DFT results

clean W(110) surface, HfCl4 adsorbed on a full inhibitor layer of (3-aminopropyl)triethoxysilane (bound by APTES → SiC7H18NO2* + C2H5O*; 1.3 per nm²), less one molecule per cell,, 1.48 nm² of surface per supercell; r2SCAN+rVV10 (remark: not checked against measurements); molecular E_ads, negative for exothermic adsorption -3.29 eV
amorphous HfO2 film surface with an areal OH density of 6.7/nm², (cyclopentadienyl)trimethoxohafnium adsorbed on a full inhibitor layer of acetylacetone (enol) (bound by Hacac + OH* → C5H7O2* + H2O; 3.3 per nm²), less one molecule per cell,, 1.19 nm² of surface per supercell; HSE06-D3(BJ)//r2SCAN+rVV10 (remark: not checked against measurements; one patch of a glass that a learned potential made); molecular E_ads, negative for exothermic adsorption -0.95 eV
TiN (100), bare, H2 adsorbed on a full inhibitor layer of 1,3-dimethylimidazol-2-ylidene (bound by IMe → C5H7N2* + ½ H2; 3.4 per nm²), 1.78 nm² of surface per supercell; optB88-vdW//r2SCAN+rVV10 (remark: r2SCAN+rVV10 missed its lab check on layers' densities and losses); molecular E_ads, negative for exothermic adsorption -0.10 eV
clean Cu(111) surface, (benzene)(1,3-cyclohexadiene)ruthenium adsorbed, 0.88 nm² of surface per supercell; rev-vdW-DF2//r2SCAN+rVV10 (remark: this method missed its lab check on desorption); molecular E_ads, negative for exothermic adsorption -0.67 eV
disordered RuO2 layer on Ru(0001), with 3.8 OH per nm² (a model of ruthenium's native oxide), carrying the product of O-H* + Ru(tmm)(CO)3 → O-Ru(CO)3(tmm·H)*, H2 adsorbed, 1.57 nm² of surface per supercell; RPBE//r2SCAN+rVV10 (remark: not checked against measurements; its electronic state is in doubt; one patch of a glass that a learned potential made; the reference surface relaxed to a lower form); molecular E_ads, negative for exothermic adsorption 0.13 eV
amorphous SiO2 with 4.1 OH per nm², dicarbonyl(cyclopentadienyl)(ethyl)ruthenium adsorbed on a full inhibitor layer of acetic acid (bound by AcOH + OH* → C2H3O2* + H2O; 3.4 per nm²), less one molecule per cell,, 1.45 nm² cell; rev-vdW-DF2//r2SCAN+rVV10 (remark: not checked against measurements; one patch of a glass that a learned potential made; the slab has a lower form); molecular E_ads, negative for exothermic adsorption -0.62 eV
O-MoO2Br*-bearing amorphous WO3 surface (4.1 OH per nm², representing native WOx) formed by O-H* + MoO2Br2 → O-MoO2Br* + HBr, H2 adsorbed, 1.46 nm² of surface per supercell; r2SCAN+rVV10 (remark: not checked against measurements; one patch of a glass that a learned potential made); molecular E_ads, negative for exothermic adsorption -0.10 eV
amorphous MoO3 with 4.1 OH per nm² (a model of molybdenum's native oxide), carrying the product of Ru(PhEt)(Et-chd) → Ru(PhEt)* + Et-chd, H2 adsorbed, 1.46 nm² of surface per supercell; rev-vdW-DF2//r2SCAN+rVV10 (remark: not checked against measurements; a structure isn't fully relaxed; includes a rearrangement of the surface; its electronic state is in doubt; one patch of a glass that a learned potential made; the precursor's own reaction is doubtful); molecular E_ads, negative for exothermic adsorption -0.10 eV